Calculated properties

[HSE06+D3] ScBi₂SbSe₆ in Cm, #8: CBM effective mass = 0.27 m_0
[r²SCAN] Zr₄NbNi₅Sn₅ in R3m, #160, Cd on the Sn site (Cd_Sn) (site 5 of 5), 1 out of 15: substitution energy E_sub = 1.46 eV
[rev-vdW-DF2] TaNbGe (001) surface in Pnma, #62, 4.2 Å thick layer: electronic DOS in a window of about ±0.2 eV centered on the Fermi energy = 0.610 states/eV per atom
[vdW-DF-cx] 1T-platinum diselenide in P3̄m1, #164, Lu on the Pt site (Lu_Pt), 1 out of 9: electronic DOS in a window of about ±0.4 eV centered on the Fermi energy = 0.268 states/eV per atom
[HSE] SrMg₄ (110) surface in I4/m, #87, 5.1 Å thick layer: calculated VBM–CBM gap = 0.00 eV
[r²SCAN] strontium scandate (SrSc₂O₄) in Fd3̄m, #227, Cd on the Sc site (Cd_Sc), 1 out of 8: cell parameter a = 9.308 Å, doped-site bond distance d_avg, averaged over the 6 nearest neighbours = 2.296 Å, change in cell volume per atom = 1.673 %
[HSE] TaRuPd2 in P4/mmm, Ni substituting for Ru, 1 in 8 (remark: doubtful: it includes the strain energy of another functional's geometry): substitution energy E_sub = -0.27 eV
[GGA-PBEsol] ditantalum nitride (Ta₂N) in P3̄1m, #162, Na on the Ta site (Na_Ta), 1 out of 18: substitution energy E_sub = 2.60 eV
[r²SCAN] BaVRuO6 in P312, (11-20) surface, 5.1 Å film (remark: not the ground state): IP = 5.98 eV
[HSE] CaMo6Te6 in P-6, neutral Te vacancy (site 2 of 2), 26-atom cell: calculated largest Eg near the Fermi energy = 0.267 eV, calculated gap between the highest occupied and lowest unoccupied levels = 0.267 eV
[r2SCAN+SOC] In₇PAs₄Sb₂ in R3m, #160, neutral As monovacancy (V_As) (site 3 of 4), 42-atom cell, μi = μi(pure element) (remark: doubtful: it includes the strain energy of another functional's geometry): defect formation energy = 2.54 eV
[DFT-LDA] Ti₄W₄C₅ in R3m, #160, B on the C site (B_C) (site 2 of 3), 1 out of 10 (remark: doubtful: it includes the strain energy of another functional's geometry): substitution energy E_sub = 0.42 eV